First-principles data

DFT (PBEsol) gives the band of the antisymmetric deformation of CH3 bonded to Al (2 modes per cell) at the reacting site after the step AlMe2* → AlMe* + Me* (earlier: AlMe3 monomer dissociates at its bond to Me) on bare surface of amorphous InGaZnO4 (A_cell = 1.2 nm²) (remark: such values missed their lab check in r2SCAN+rVV10; one small patch, and a learned potential made the glass; the product may have lower forms) a harmonic band position averaged over modes with intensities as weights of 1376 cm^-1.

ωB97M-V/SMD//B3LYP-D4 predicts that the aqueous cleavage of the Ge-Ge bond of Ge(OH)2-Ge on an edge of a ten-atom cage cut from germanium and capped with H, as on a (100) face (a cluster model of germanium) by F⁻ (associative pathway, 3 additional explicit waters, etchant concentration 1 mol/L) (remark: this method missed its lab check) has a ΔG(separated reactants → product complex) at 25 °C of 59.0 kJ mol⁻¹.

RPBE//r²SCAN+rVV10 predicts that the removal of one surface atom as AsH3(g) on initially clean GaAs(110) after adsorption of 8.9 H atoms per nm² (A = 1.35 nm² per surface cell) (remark: not checked against measurements; an upper bound) has an energy of removal at the most favourable site found, using surface ligands where any are needed of 1.44 eV.

DFT (r2SCAN) gives an O atom (bonded to 1 In and 3 Zn; 1.66 Å from the defect) at interstitial H (charge -1; as a hydroxyl; nearest metals Zn at 2.4 Å, Zn at 2.4 Å, Zn at 2.7 Å, Zn at 2.7 Å and Zn at 3.0 Å) in amorphous In-Zn oxide (In:Zn = 1:5) (remark: not checked against measurements; a learned potential made the glass; it may ionize in a larger cell; metals trap two of the electrons, and in HSE06 such forms are almost never as stable as charge +1; includes a lasting rearrangement of the glass; without the cell's charged background, about 0.2 eV higher per unit of positive charge; with the core hole its sign may differ) an initial-state O 1s binding energy relative to the average for oxygen in the defect-free film of -0.04 eV and an initial-state oxygen 1s core-electron binding energy minus that of the same atom without the defect of 0.00 eV.